compound & system & functional & remark & Ir-C bond length in the transition state (breaking bond) [angstrom] & ν_imag of the transition state (magnitude, slab frozen) [cm-1] & net Bader charge on the adsorbate in the activated complex [e] & ZPE correction to the forward barrier [eV] \\
\hline
reaction IrCp(CO)2* → IrCp(CO)* + CO* on Ir(111) precovered with 1.9 (Cp) per nm² & 1.61 nm² cell & rev-vdW-DF2 & the layer has a lower arrangement that the search missed & 2.50 & 89 & -0.22 & 0.02 \\